Relaxed structures from a DFT study of these cases:
- tricarbonyl(trimethylenemethane)ruthenium adsorbed on a full inhibitor layer of pentanenitrile (bound by BuCN → C5H8N* + ½ H2; 2.8 per nm²) on bare TiN(100)
- the reaction Ru(tmm)(CO)3 → Ru(tmm)(CO)2* + CO* (Ru(tmm)(CO)3 = tricarbonyl(trimethylenemethane)ruthenium) at a full inhibitor layer of pentanenitrile (bound by BuCN → C5H8N* + ½ H2; 2.8 per nm²) on bare TiN(100)
- the reaction [C5H8N]* + Ru(tmm)(CO)3 → [C5H8N]Ru(tmm)(CO)2* + CO (Ru(tmm)(CO)3 = tricarbonyl(trimethylenemethane)ruthenium) at a full inhibitor layer of pentanenitrile (bound by BuCN → C5H8N* + ½ H2; 2.8 per nm²) on bare TiN(100)
- tricarbonyl(trimethylenemethane)ruthenium adsorbed on a full inhibitor layer of pentanenitrile (bound by BuCN → C5H8N* + ½ H2; 2.8 per nm²), less one molecule per cell, on bare TiN(100)
- the reaction [C5H8N]* + Ru(tmm)(CO)3 → [C5H8N]Ru(tmm)(CO)2* + CO (Ru(tmm)(CO)3 = tricarbonyl(trimethylenemethane)ruthenium) at a full inhibitor layer of pentanenitrile (bound by BuCN → C5H8N* + ½ H2; 2.8 per nm²), less one molecule per cell, on bare TiN(100)

They can include metastable forms and reference structures, such as a clean host or a free molecule. Learned potentials proposed many of the starting structures, and made any amorphous part.

A slab (C32H46N85O3RuTi80), relaxed in r2SCAN+rVV10 with the first 80 atoms held:
247
Lattice="13.3585 0 0 0 13.3585 0 0 0 27.5" pbc="T T F"
N 0 0 6
N 6.679 0 6
Ti 4.676 0.668 6
Ti 11.355 0.668 6
N 2.672 1.336 6
N 9.351 1.336 6
Ti 0.668 2.004 6
Ti 7.347 2.004 6
N 5.343 2.672 6
N 12.023 2.672 6
Ti 3.34 3.34 6
Ti 10.019 3.34 6
N 1.336 4.008 6
N 8.015 4.008 6
Ti 6.011 4.676 6
Ti 12.691 4.676 6
N 4.008 5.343 6
N 10.687 5.343 6
Ti 2.004 6.011 6
Ti 8.683 6.011 6
N 0 6.679 6
N 6.679 6.679 6
Ti 4.676 7.347 6
Ti 11.355 7.347 6
N 2.672 8.015 6
N 9.351 8.015 6
Ti 0.668 8.683 6
Ti 7.347 8.683 6
N 5.343 9.351 6
N 12.023 9.351 6
Ti 3.34 10.019 6
Ti 10.019 10.019 6
N 1.336 10.687 6
N 8.015 10.687 6
Ti 6.011 11.355 6
Ti 12.691 11.355 6
N 4.008 12.023 6
N 10.687 12.023 6
Ti 2.004 12.691 6
Ti 8.683 12.691 6
Ti 0 0 8.112
Ti 6.679 0 8.112
N 4.676 0.668 8.112
N 11.355 0.668 8.112
Ti 2.672 1.336 8.112
Ti 9.351 1.336 8.112
N 0.668 2.004 8.112
N 7.347 2.004 8.112
Ti 5.343 2.672 8.112
Ti 12.023 2.672 8.112
N 3.34 3.34 8.112
N 10.019 3.34 8.112
Ti 1.336 4.008 8.112
Ti 8.015 4.008 8.112
N 6.011 4.676 8.112
N 12.691 4.676 8.112
Ti 4.008 5.343 8.112
Ti 10.687 5.343 8.112
N 2.004 6.011 8.112
N 8.683 6.011 8.112
Ti 0 6.679 8.112
Ti 6.679 6.679 8.112
N 4.676 7.347 8.112
N 11.355 7.347 8.112
Ti 2.672 8.015 8.112
Ti 9.351 8.015 8.112
N 0.668 8.683 8.112
N 7.347 8.683 8.112
Ti 5.343 9.351 8.112
Ti 12.023 9.351 8.112
N 3.34 10.019 8.112
N 10.019 10.019 8.112
Ti 1.336 10.687 8.112
Ti 8.015 10.687 8.112
N 6.011 11.355 8.112
N 12.691 11.355 8.112
Ti 4.008 12.023 8.112
Ti 10.687 12.023 8.112
N 2.004 12.691 8.112
N 8.683 12.691 8.112
N 13.354 -0.001 10.236
Ti 11.343 0.646 10.229
Ti 4.676 0.693 10.236
N 9.35 1.331 10.244
Ti 0.688 2.015 10.233
Ti 7.35 1.989 10.226
N 5.342 2.671 10.241
N 12.022 2.666 10.234
Ti 3.325 3.325 10.242
Ti 10.006 3.324 10.221
N 1.338 4.006 10.246
N 8.013 4.007 10.234
Ti 6.001 4.649 10.219
Ti 12.708 4.673 10.223
N 4.007 5.344 10.243
N 10.691 5.346 10.24
Ti 1.998 5.99 10.231
Ti 8.683 6.02 10.223
N 0.004 6.684 10.236
N 6.68 6.679 10.237
Ti 4.689 7.369 10.225
Ti 11.368 7.367 10.227
N 2.671 8.01 10.242
N 9.353 8.024 10.244
Ti 0.665 8.706 10.226
Ti 7.342 8.709 10.22
Ti 3.339 10.019 10.226
Ti 10.022 10.04 10.245
N 1.338 10.69 10.248
Ti 6.028 11.347 10.234
Ti 12.69 11.339 10.245
Ti 1.988 12.688 10.247
Ti 8.677 12.695 10.246
N 2.671 1.328 10.268
N 5.341 9.358 10.251
N 12.019 9.353 10.26
N 8.022 10.691 10.251
N 4.008 12.029 10.25
N 10.685 12.022 10.264
N 6.674 13.355 10.255
Ti 12.009 2.686 12.213
Ti 8.02 4.021 12.228
Ti 4.008 5.349 12.232
Ti 10.686 5.35 12.227
Ti 0.006 6.666 12.239
Ti 6.683 6.681 12.23
Ti 2.684 8.015 12.236
Ti 9.36 8.011 12.246
Ti 4 12.022 12.24
Ti 0.007 -0.001 12.268
N 4.652 0.666 12.317
N 11.363 0.692 12.295
N 0.647 2.001 12.321
N 7.367 2.023 12.299
N 6.018 4.688 12.333
N 0.688 8.655 12.298
N 7.358 8.66 12.297
N 3.342 10.017 12.343
N 6.002 11.37 12.316
N 12.69 11.364 12.328
N 8.66 12.688 12.328
Ti 2.678 1.329 12.36
Ti 9.355 1.358 12.374
Ti 5.338 2.692 12.352
N 3.349 3.351 12.359
N 10.021 3.353 12.361
Ti 1.329 3.996 12.373
N 12.677 4.675 12.361
N 2.015 6.012 12.357
N 8.684 6.014 12.385
N 4.676 7.335 12.374
N 11.355 7.333 12.369
Ti 5.323 9.338 12.369
Ti 12.011 9.331 12.383
N 10.021 10.011 12.354
Ti 1.344 10.685 12.382
Ti 8.012 10.682 12.382
Ti 10.688 12.009 12.382
N 2.007 12.684 12.378
Ti 6.675 13.346 12.358
H 0.737 6.555 14.41
N 6.463 0.209 14.538
O 13.23 0.189 14.515
N 5.524 9.453 14.542
H 7.368 3.908 14.604
N 12.266 9.368 14.559
N 10.556 12.273 14.552
C 9.502 1.239 14.723
C 6.059 1.31 14.677
C 5.615 2.615 14.692
H 5.061 5.146 14.718
H 8.828 8.453 14.731
C 6.592 9.93 14.715
C 13.311 9.889 14.728
C 1.228 10.427 14.722
C 7.888 10.4 14.723
C 10.075 13.337 14.724
N 2.523 1.556 14.834
C 1.219 3.762 14.762
H 2.337 8.567 14.765
C 1.934 2.59 14.858
H 0.153 3.546 14.875
H 7.286 6.336 14.855
H 8.453 1.167 15.008
H 4.585 2.68 15.041
H 9.919 9.807 15.047
H 11.256 2.465 15.104
H 3.292 9.991 15.095
H 7.978 11.419 15.1
H 1.269 11.452 15.09
H 9.728 3.311 15.205
H 2.653 5.312 15.227
C 6.524 3.686 15.284
H 12.155 5.098 15.251
C 8.924 9.421 15.264
C 2.322 9.537 15.299
C 0.692 6.165 15.439
C 12.94 0.682 15.498
C 10.218 2.362 15.458
C 1.659 4.989 15.559
C 5.751 4.972 15.556
C 6.639 6.191 15.733
H 12.013 6.799 15.704
C 12.612 5.897 15.843
H 6.056 7.101 15.874
H 1.081 6.983 16.048
H 4.836 12.666 16.015
H 7.003 3.352 16.214
H 5.118 4.826 16.438
H 1.754 4.739 16.623
H 7.311 6.078 16.588
H 9.727 7.177 16.693
H 3.32 7.386 16.744
C 8.799 9.134 16.759
C 2.201 9.246 16.793
H 5.304 1.647 16.921
H 12.551 5.606 16.893
C 4.206 12.514 16.883
C 10.22 2.171 16.973
H 10.846 8.495 17.04
H 1.22 8.807 17.007
H 7.787 8.775 16.979
Ru 2.562 0.704 17.107
H 4.296 8.802 17.109
H 3.889 11.496 17.074
H 10.707 1.219 17.206
C 9.836 8.126 17.23
C 1.126 12.863 17.228
H 9.181 2.073 17.308
C 3.322 8.339 17.283
H 8.918 10.078 17.301
H 2.215 10.193 17.339
H 11.965 3.364 17.426
H 10.447 4.267 17.482
O 0.33 12.099 17.575
C 4.633 1.408 17.731
C 10.913 3.304 17.711
C 1.604 2.132 17.868
C 4.316 0.044 17.99
H 9.744 7.916 18.298
H 3.229 8.121 18.348
O 1.055 2.954 18.461
H 4.612 2.104 18.561
H 10.874 3.161 18.792
C 3.272 13.247 18.97
H 2.901 12.251 19.182
H 3.232 0.584 19.8

A slab (C31H46N85O2RuTi80), relaxed in r2SCAN+rVV10 with the first 80 atoms held:
245
Lattice="13.3585 0 0 0 13.3585 0 0 0 27.5" pbc="T T F"
N 0 0 6
N 6.679 0 6
Ti 4.676 0.668 6
Ti 11.355 0.668 6
N 2.672 1.336 6
N 9.351 1.336 6
Ti 0.668 2.004 6
Ti 7.347 2.004 6
N 5.343 2.672 6
N 12.023 2.672 6
Ti 3.34 3.34 6
Ti 10.019 3.34 6
N 1.336 4.008 6
N 8.015 4.008 6
Ti 6.011 4.676 6
Ti 12.691 4.676 6
N 4.008 5.343 6
N 10.687 5.343 6
Ti 2.004 6.011 6
Ti 8.683 6.011 6
N 0 6.679 6
N 6.679 6.679 6
Ti 4.676 7.347 6
Ti 11.355 7.347 6
N 2.672 8.015 6
N 9.351 8.015 6
Ti 0.668 8.683 6
Ti 7.347 8.683 6
N 5.343 9.351 6
N 12.023 9.351 6
Ti 3.34 10.019 6
Ti 10.019 10.019 6
N 1.336 10.687 6
N 8.015 10.687 6
Ti 6.011 11.355 6
Ti 12.691 11.355 6
N 4.008 12.023 6
N 10.687 12.023 6
Ti 2.004 12.691 6
Ti 8.683 12.691 6
Ti 0 0 8.112
Ti 6.679 0 8.112
N 4.676 0.668 8.112
N 11.355 0.668 8.112
Ti 2.672 1.336 8.112
Ti 9.351 1.336 8.112
N 0.668 2.004 8.112
N 7.347 2.004 8.112
Ti 5.343 2.672 8.112
Ti 12.023 2.672 8.112
N 3.34 3.34 8.112
N 10.019 3.34 8.112
Ti 1.336 4.008 8.112
Ti 8.015 4.008 8.112
N 6.011 4.676 8.112
N 12.691 4.676 8.112
Ti 4.008 5.343 8.112
Ti 10.687 5.343 8.112
N 2.004 6.011 8.112
N 8.683 6.011 8.112
Ti 0 6.679 8.112
Ti 6.679 6.679 8.112
N 4.676 7.347 8.112
N 11.355 7.347 8.112
Ti 2.672 8.015 8.112
Ti 9.351 8.015 8.112
N 0.668 8.683 8.112
N 7.347 8.683 8.112
Ti 5.343 9.351 8.112
Ti 12.023 9.351 8.112
N 3.34 10.019 8.112
N 10.019 10.019 8.112
Ti 1.336 10.687 8.112
Ti 8.015 10.687 8.112
N 6.011 11.355 8.112
N 12.691 11.355 8.112
Ti 4.008 12.023 8.112
Ti 10.687 12.023 8.112
N 2.004 12.691 8.112
N 8.683 12.691 8.112
Ti 11.346 0.643 10.23
Ti 4.675 0.695 10.241
N 9.352 1.329 10.249
Ti 0.688 2.008 10.236
Ti 7.352 1.988 10.23
N 5.345 2.671 10.245
N 12.022 2.663 10.236
Ti 3.328 3.325 10.237
Ti 10.005 3.32 10.223
N 1.337 4.006 10.235
N 8.013 4.005 10.235
Ti 6.004 4.648 10.22
Ti 12.703 4.671 10.216
N 4.009 5.345 10.241
N 10.688 5.343 10.237
Ti 1.999 5.996 10.228
Ti 8.682 6.018 10.221
N 0.002 6.684 10.227
N 6.68 6.68 10.237
Ti 4.689 7.372 10.223
Ti 11.365 7.366 10.223
N 2.671 8.012 10.239
N 9.351 8.023 10.242
Ti 0.665 8.706 10.221
Ti 7.341 8.709 10.22
Ti 3.338 10.021 10.23
Ti 10.02 10.041 10.241
Ti 6.027 11.35 10.238
Ti 12.692 11.339 10.247
Ti 8.678 12.695 10.249
N 2.671 1.329 10.262
N 5.341 9.36 10.251
N 12.018 9.353 10.256
N 1.338 10.69 10.254
N 8.02 10.692 10.251
N 4.007 12.03 10.254
N 10.686 12.02 10.264
Ti 1.988 12.691 10.253
N 6.675 13.356 10.259
N 13.355 13.355 10.255
Ti 12.014 2.679 12.215
Ti 8.022 4.019 12.23
Ti 4.011 5.35 12.227
Ti 10.687 5.347 12.224
Ti 0 6.67 12.226
Ti 6.682 6.681 12.228
Ti 2.683 8.007 12.237
Ti 9.357 8.008 12.242
Ti 3.998 12.027 12.245
N 4.655 0.67 12.326
N 11.369 0.684 12.301
N 0.642 2.004 12.319
N 7.369 2.022 12.308
N 3.353 3.365 12.336
Ti 1.322 4.025 12.334
N 6.02 4.688 12.338
N 12.673 4.676 12.343
N 0.681 8.651 12.284
N 7.357 8.659 12.299
N 3.342 10.018 12.344
N 6.002 11.372 12.318
N 12.69 11.354 12.329
N 8.663 12.687 12.332
Ti 0.003 13.352 12.308
Ti 2.683 1.35 12.36
Ti 9.364 1.352 12.382
Ti 5.346 2.694 12.361
N 10.023 3.351 12.367
N 2.011 6.017 12.362
N 8.684 6.013 12.384
N 4.677 7.337 12.374
N 11.352 7.33 12.361
Ti 5.324 9.34 12.366
Ti 12.002 9.328 12.372
N 10.018 10.007 12.351
Ti 1.342 10.668 12.386
Ti 8.012 10.682 12.381
Ti 10.69 12 12.382
N 2.007 12.685 12.389
Ti 6.676 13.35 12.364
H 0.474 6.644 14.378
N 5.52 9.471 14.544
N 6.485 0.212 14.556
N 2.562 1.764 14.632
H 7.401 3.888 14.621
N 12.227 9.324 14.552
N 10.581 12.227 14.552
O 13.286 13.297 14.589
C 9.56 1.205 14.73
C 6.082 1.312 14.714
C 5.636 2.616 14.74
C 1.925 2.771 14.749
C 1.119 3.865 14.734
H 5.131 5.177 14.721
H 2.123 8.248 14.7
C 13.302 9.775 14.73
C 6.588 9.948 14.716
C 1.25 10.227 14.736
C 7.886 10.412 14.724
C 10.115 13.296 14.725
H 0.074 3.552 14.791
H 8.807 8.457 14.767
H 7.394 6.302 14.893
H 3.283 9.551 14.912
H 8.507 1.149 15.005
H 11.958 4.994 15.049
H 4.609 2.688 15.096
H 9.911 9.805 15.058
H 7.979 11.435 15.089
H 11.362 2.296 15.247
H 9.9 3.272 15.173
C 2.29 9.216 15.21
H 1.365 11.209 15.193
C 6.559 3.688 15.31
H 2.41 5.501 15.264
C 8.912 9.432 15.282
C 0.383 6.208 15.386
C 0.699 0.081 15.456
C 10.289 2.299 15.497
C 1.428 5.108 15.549
H 11.649 6.68 15.49
C 5.806 4.988 15.568
H 4.49 12.726 15.558
C 12.301 5.824 15.674
C 6.724 6.184 15.757
H 6.164 7.112 15.878
H 0.656 7.037 16.041
H 3.297 11.407 16.022
H 7.041 3.363 16.241
C 3.681 12.4 16.201
H 5.161 4.858 16.444
Ru 2.107 0.639 16.53
H 1.488 4.853 16.615
H 7.37 6.057 16.63
H 3.264 7.012 16.615
H 12.182 5.524 16.716
C 2.296 8.955 16.717
H 9.659 7.201 16.793
C 8.782 9.182 16.783
H 4.365 8.364 16.866
C 10.11 2.161 17.01
H 1.307 8.617 17.045
H 7.764 8.844 17.011
H 4.85 1.287 17.057
C 3.381 7.97 17.128
H 10.817 8.502 17.065
H 9.046 1.992 17.21
H 2.466 9.905 17.231
H 10.627 1.255 17.347
C 9.8 8.169 17.285
H 8.914 10.137 17.302
C 1.162 1.943 17.501
H 10.077 4.278 17.466
C 3.598 12.938 17.516
C 4.032 0.93 17.669
H 11.665 3.526 17.656
C 10.594 3.37 17.793
H 1.894 11.682 18.056
O 0.609 2.69 18.182
H 3.363 7.777 18.202
C 2.366 12.644 18.207
H 9.716 8.009 18.361
H 3.902 1.412 18.63
H 10.415 3.249 18.862
H 2.199 13.096 19.177

A slab (C27H38N84O3RuTi80), relaxed in r2SCAN+rVV10 with the first 80 atoms held:
233
Lattice="13.3585 0 0 0 13.3585 0 0 0 27.5" pbc="T T F"
N 0 0 6
N 6.679 0 6
Ti 4.676 0.668 6
Ti 11.355 0.668 6
N 2.672 1.336 6
N 9.351 1.336 6
Ti 0.668 2.004 6
Ti 7.347 2.004 6
N 5.343 2.672 6
N 12.023 2.672 6
Ti 3.34 3.34 6
Ti 10.019 3.34 6
N 1.336 4.008 6
N 8.015 4.008 6
Ti 6.011 4.676 6
Ti 12.691 4.676 6
N 4.008 5.343 6
N 10.687 5.343 6
Ti 2.004 6.011 6
Ti 8.683 6.011 6
N 0 6.679 6
N 6.679 6.679 6
Ti 4.676 7.347 6
Ti 11.355 7.347 6
N 2.672 8.015 6
N 9.351 8.015 6
Ti 0.668 8.683 6
Ti 7.347 8.683 6
N 5.343 9.351 6
N 12.023 9.351 6
Ti 3.34 10.019 6
Ti 10.019 10.019 6
N 1.336 10.687 6
N 8.015 10.687 6
Ti 6.011 11.355 6
Ti 12.691 11.355 6
N 4.008 12.023 6
N 10.687 12.023 6
Ti 2.004 12.691 6
Ti 8.683 12.691 6
Ti 0 0 8.112
Ti 6.679 0 8.112
N 4.676 0.668 8.112
N 11.355 0.668 8.112
Ti 2.672 1.336 8.112
Ti 9.351 1.336 8.112
N 0.668 2.004 8.112
N 7.347 2.004 8.112
Ti 5.343 2.672 8.112
Ti 12.023 2.672 8.112
N 3.34 3.34 8.112
N 10.019 3.34 8.112
Ti 1.336 4.008 8.112
Ti 8.015 4.008 8.112
N 6.011 4.676 8.112
N 12.691 4.676 8.112
Ti 4.008 5.343 8.112
Ti 10.687 5.343 8.112
N 2.004 6.011 8.112
N 8.683 6.011 8.112
Ti 0 6.679 8.112
Ti 6.679 6.679 8.112
N 4.676 7.347 8.112
N 11.355 7.347 8.112
Ti 2.672 8.015 8.112
Ti 9.351 8.015 8.112
N 0.668 8.683 8.112
N 7.347 8.683 8.112
Ti 5.343 9.351 8.112
Ti 12.023 9.351 8.112
N 3.34 10.019 8.112
N 10.019 10.019 8.112
Ti 1.336 10.687 8.112
Ti 8.015 10.687 8.112
N 6.011 11.355 8.112
N 12.691 11.355 8.112
Ti 4.008 12.023 8.112
Ti 10.687 12.023 8.112
N 2.004 12.691 8.112
N 8.683 12.691 8.112
N 13.357 0.003 10.243
Ti 4.679 0.686 10.244
Ti 11.346 0.667 10.228
N 9.344 1.329 10.239
Ti 0.692 2.029 10.224
Ti 7.338 1.99 10.225
N 5.342 2.669 10.248
N 12.021 2.67 10.236
Ti 3.334 3.323 10.232
Ti 10.01 3.341 10.231
N 1.338 4.01 10.244
N 8.012 4.006 10.234
Ti 6.002 4.649 10.222
Ti 12.693 4.671 10.23
N 4.009 5.344 10.24
N 10.691 5.348 10.239
Ti 1.997 5.987 10.228
Ti 8.694 6.017 10.23
N 0.004 6.682 10.242
N 6.683 6.679 10.237
Ti 4.689 7.369 10.218
Ti 11.367 7.358 10.232
N 2.669 8.012 10.243
N 9.352 8.018 10.242
Ti 0.663 8.708 10.228
Ti 7.342 8.712 10.22
Ti 3.337 10.026 10.232
Ti 10.022 10.018 10.239
N 1.342 10.692 10.243
Ti 6.018 11.345 10.242
Ti 12.706 11.327 10.223
N 10.685 12.021 10.246
Ti 2.002 12.691 10.235
Ti 8.652 12.68 10.238
N 2.674 1.331 10.257
N 12.021 9.349 10.258
N 5.339 9.357 10.252
N 8.019 10.687 10.251
N 4.01 12.028 10.252
N 6.669 13.352 10.258
Ti 13.353 0.015 12.231
Ti 12.007 2.673 12.22
Ti 8.022 4.018 12.227
Ti 4.01 5.35 12.225
Ti 0.004 6.674 12.238
Ti 6.685 6.678 12.222
Ti 2.676 8.015 12.228
Ti 9.361 8.014 12.242
Ti 10.687 12.021 12.231
N 4.654 0.665 12.326
Ti 9.339 1.323 12.26
N 0.638 2.003 12.318
N 7.36 2.015 12.299
N 3.357 3.36 12.324
N 6.018 4.684 12.345
Ti 10.688 5.356 12.265
N 0.691 8.665 12.322
N 7.361 8.655 12.295
N 6.002 11.36 12.329
N 12.679 11.381 12.317
Ti 3.997 12.019 12.262
N 11.353 0.668 12.383
Ti 2.682 1.327 12.362
Ti 5.351 2.684 12.37
N 10.013 3.338 12.376
Ti 1.325 4.02 12.367
N 12.686 4.672 12.361
N 2.012 6.019 12.366
N 8.678 6.014 12.385
N 4.676 7.332 12.367
N 11.36 7.343 12.369
Ti 5.323 9.331 12.363
Ti 12.027 9.327 12.373
N 3.334 10.012 12.358
N 10.027 10.019 12.355
Ti 1.341 10.705 12.366
Ti 8.018 10.683 12.38
N 1.996 12.7 12.354
N 8.685 12.681 12.37
Ti 6.669 13.334 12.368
N 6.475 0.156 14.568
N 2.561 1.563 14.573
H 7.489 3.768 14.604
N 5.553 9.367 14.556
N 12.336 9.416 14.587
H 4.012 11.412 14.578
C 6.08 1.256 14.733
O 9.135 1.267 14.658
C 2.035 2.607 14.729
C 1.397 3.833 14.75
O 10.834 5.246 14.7
H 0.919 6.627 14.72
H 8.852 8.424 14.72
C 6.614 9.858 14.725
C 13.325 10.043 14.744
C 7.902 10.359 14.742
C 1.102 10.834 14.724
C 5.668 2.576 14.759
H 5.369 5.214 14.759
H 0.817 11.882 14.847
H 0.335 3.711 14.977
H 9.955 9.763 14.99
H 4.656 2.684 15.148
H 2.95 5.316 15.089
H 7.678 6.174 15.071
H 7.961 11.377 15.132
O 13.062 0.745 15.191
C 6.656 3.599 15.315
C 11.014 4.291 15.32
C 8.964 9.389 15.25
H 2.766 9.541 15.273
C 9.795 1.836 15.409
H 2.939 12.572 15.377
C 3.4 11.586 15.48
C 12.402 1.571 15.629
C 5.989 4.932 15.618
C 2.017 4.971 15.554
C 2.329 10.5 15.568
C 1.065 6.151 15.701
C 6.983 6.044 15.91
H 0.08 5.786 16.012
H 6.479 6.998 16.079
H 7.154 3.236 16.226
Ru 11.1 2.743 16.428
H 2.569 7.537 16.423
H 5.302 4.802 16.461
H 5.179 12.246 16.529
H 2.294 4.63 16.562
H 9.796 7.116 16.622
H 2.042 10.397 16.624
C 1.57 7.185 16.695
H 0.909 8.052 16.737
C 8.918 9.09 16.747
C 4.336 11.571 16.681
H 7.588 5.817 16.793
H 10.97 8.403 16.868
H 4.731 10.568 16.85
H 7.917 8.739 17.02
C 9.97 8.061 17.146
H 9.077 10.024 17.297
H 3.8 11.883 17.582
H 1.634 6.756 17.699
H 9.947 4.793 18.048
C 12.349 3.619 18.093
C 9.936 3.71 18.081
H 12.418 4.7 18.06
H 8.972 3.246 18.248
H 9.955 7.862 18.22
H 13.276 3.083 18.255
C 11.056 1.595 18.354
H 11.95 1.012 18.533
H 10.112 1.093 18.525
C 11.118 3.017 18.494

A slab (C27H38N84O3RuTi80), relaxed in r2SCAN+rVV10 with the first 80 atoms held:
233
Lattice="13.3585 0 0 0 13.3585 0 0 0 27.5" pbc="T T F"
N 0 0 6
N 6.679 0 6
Ti 4.676 0.668 6
Ti 11.355 0.668 6
N 2.672 1.336 6
N 9.351 1.336 6
Ti 0.668 2.004 6
Ti 7.347 2.004 6
N 5.343 2.672 6
N 12.023 2.672 6
Ti 3.34 3.34 6
Ti 10.019 3.34 6
N 1.336 4.008 6
N 8.015 4.008 6
Ti 6.011 4.676 6
Ti 12.691 4.676 6
N 4.008 5.343 6
N 10.687 5.343 6
Ti 2.004 6.011 6
Ti 8.683 6.011 6
N 0 6.679 6
N 6.679 6.679 6
Ti 4.676 7.347 6
Ti 11.355 7.347 6
N 2.672 8.015 6
N 9.351 8.015 6
Ti 0.668 8.683 6
Ti 7.347 8.683 6
N 5.343 9.351 6
N 12.023 9.351 6
Ti 3.34 10.019 6
Ti 10.019 10.019 6
N 1.336 10.687 6
N 8.015 10.687 6
Ti 6.011 11.355 6
Ti 12.691 11.355 6
N 4.008 12.023 6
N 10.687 12.023 6
Ti 2.004 12.691 6
Ti 8.683 12.691 6
Ti 0 0 8.112
Ti 6.679 0 8.112
N 4.676 0.668 8.112
N 11.355 0.668 8.112
Ti 2.672 1.336 8.112
Ti 9.351 1.336 8.112
N 0.668 2.004 8.112
N 7.347 2.004 8.112
Ti 5.343 2.672 8.112
Ti 12.023 2.672 8.112
N 3.34 3.34 8.112
N 10.019 3.34 8.112
Ti 1.336 4.008 8.112
Ti 8.015 4.008 8.112
N 6.011 4.676 8.112
N 12.691 4.676 8.112
Ti 4.008 5.343 8.112
Ti 10.687 5.343 8.112
N 2.004 6.011 8.112
N 8.683 6.011 8.112
Ti 0 6.679 8.112
Ti 6.679 6.679 8.112
N 4.676 7.347 8.112
N 11.355 7.347 8.112
Ti 2.672 8.015 8.112
Ti 9.351 8.015 8.112
N 0.668 8.683 8.112
N 7.347 8.683 8.112
Ti 5.343 9.351 8.112
Ti 12.023 9.351 8.112
N 3.34 10.019 8.112
N 10.019 10.019 8.112
Ti 1.336 10.687 8.112
Ti 8.015 10.687 8.112
N 6.011 11.355 8.112
N 12.691 11.355 8.112
Ti 4.008 12.023 8.112
Ti 10.687 12.023 8.112
N 2.004 12.691 8.112
N 8.683 12.691 8.112
Ti 4.685 0.681 10.235
Ti 11.366 0.7 10.238
N 9.344 1.329 10.241
Ti 0.661 2.034 10.246
Ti 7.332 1.995 10.216
N 5.34 2.67 10.242
Ti 3.337 3.322 10.224
Ti 10.035 3.332 10.242
N 1.338 4.011 10.245
N 8.02 4.006 10.236
Ti 12.682 4.641 10.245
Ti 6.001 4.652 10.217
N 4.008 5.347 10.235
N 10.693 5.343 10.25
Ti 1.996 5.994 10.22
Ti 8.701 6.012 10.234
N 0.002 6.676 10.247
N 6.686 6.679 10.237
Ti 4.689 7.372 10.216
Ti 11.368 7.35 10.234
N 2.668 8.015 10.24
N 9.353 8.013 10.242
Ti 0.66 8.716 10.226
Ti 7.344 8.712 10.219
Ti 3.334 10.028 10.231
Ti 10.023 10.007 10.233
N 1.341 10.697 10.245
N 8.019 10.684 10.248
Ti 6.018 11.341 10.237
Ti 12.708 11.346 10.232
N 10.684 12.026 10.244
Ti 1.982 12.701 10.242
Ti 8.648 12.677 10.233
N 13.354 0.008 10.257
N 2.671 1.332 10.255
N 12.022 2.669 10.28
N 5.338 9.357 10.251
N 12.021 9.352 10.258
N 4.004 12.029 10.251
N 6.668 13.35 10.255
Ti 8.012 4.027 12.228
Ti 4.019 5.355 12.22
Ti 0.004 6.684 12.241
Ti 6.685 6.68 12.222
Ti 2.677 8.017 12.225
Ti 9.361 8.011 12.246
Ti 10.68 12.016 12.224
Ti 0.012 0.002 12.347
N 11.289 0.63 12.298
N 4.653 0.666 12.31
Ti 9.307 1.32 12.268
N 0.706 2.02 12.258
N 7.348 2.015 12.282
N 9.988 3.338 12.347
N 3.37 3.366 12.301
N 6.017 4.686 12.341
Ti 10.688 5.354 12.307
N 2.015 6.025 12.349
N 0.692 8.666 12.318
N 7.361 8.654 12.293
N 5.999 11.359 12.321
N 12.675 11.38 12.319
Ti 3.99 12.019 12.26
Ti 2.685 1.332 12.37
Ti 5.355 2.687 12.366
Ti 1.341 4.044 12.37
N 12.703 4.682 12.368
N 8.676 6.014 12.377
N 4.676 7.335 12.364
N 11.362 7.346 12.362
Ti 5.321 9.331 12.366
Ti 12.024 9.327 12.381
N 3.335 10.013 12.354
N 10.024 10.015 12.35
Ti 1.34 10.704 12.376
Ti 8.017 10.679 12.38
N 2 12.699 12.366
N 8.673 12.673 12.358
Ti 6.659 13.323 12.369
Ti 12.024 2.637 12.521
C 12.504 1.556 14.323
O 13.109 0.489 14.428
N 6.429 0.143 14.543
N 2.601 1.594 14.549
N 5.556 9.369 14.543
O 9.049 1.267 14.562
H 7.543 3.749 14.551
O 10.776 5.28 14.603
N 12.338 9.404 14.566
H 4.004 11.448 14.572
C 6.075 1.254 14.718
C 5.702 2.586 14.744
C 2.117 2.661 14.69
C 1.522 3.908 14.692
H 1.046 6.722 14.732
H 8.892 8.461 14.733
C 6.615 9.865 14.716
C 13.331 10.023 14.738
C 7.897 10.379 14.732
C 1.105 10.818 14.725
H 5.434 5.221 14.774
H 0.805 11.86 14.86
H 0.468 3.803 14.957
C 11.141 4.248 15.039
H 3.086 5.409 14.98
H 7.767 6.157 15.013
H 9.957 9.828 15.008
C 9.924 1.815 15.107
H 7.94 11.4 15.117
H 4.701 2.721 15.153
C 6.723 3.588 15.28
C 8.972 9.433 15.258
H 2.791 9.54 15.256
H 2.911 12.574 15.392
C 2.176 5.041 15.477
C 3.391 11.597 15.48
C 6.082 4.928 15.609
C 2.339 10.49 15.558
C 1.214 6.205 15.689
Ru 11.446 2.571 15.813
C 7.097 6.029 15.872
H 0.237 5.814 15.997
H 6.606 6.985 16.064
H 7.242 3.209 16.169
H 2.503 4.684 16.463
H 5.423 4.802 16.474
H 2.716 7.569 16.458
H 5.156 12.281 16.54
H 2.057 10.375 16.613
H 7.731 5.792 16.731
C 1.723 7.197 16.722
H 9.886 7.213 16.654
C 4.33 11.582 16.678
H 1.055 8.056 16.81
C 8.912 9.146 16.757
H 4.751 10.587 16.83
H 12.622 0.238 16.91
H 0.72 2.191 16.912
H 10.986 8.553 16.948
H 7.919 8.762 17.015
C 11.805 0.868 17.24
C 13.234 2.803 17.206
C 9.994 8.163 17.185
H 9.024 10.093 17.297
H 0.093 3.828 17.487
H 10.898 0.366 17.555
H 3.787 11.864 17.584
H 1.797 6.724 17.704
C 12.092 2.163 17.769
C 10.954 3 17.981
H 10.023 2.549 18.298
H 11.107 4.037 18.254
H 9.949 7.958 18.257
